Calculated properties

Q: What does rev-vdW-DF2 give for the reaction AlH(CH3)2* + ScI3* → AlH(CH3)2I* + ScI2* on Al/Sc-terminated Al3Sc(111) (remark: the saddle is only one stage's, and another may be higher; DFT didn't follow the whole path)?
A: The transition-state Sc–I bond length for the bond being broken is 4.06 Å, the length of the forming Al-I bond in the transition state is 2.66 Å, the magnitude of the TS imaginary frequency with the slab atoms held fixed is 22 cm^-1, the transition-state net Bader charge of the adsorbate is -0.68 e and the ZPE correction to the forward barrier is 0.02 eV.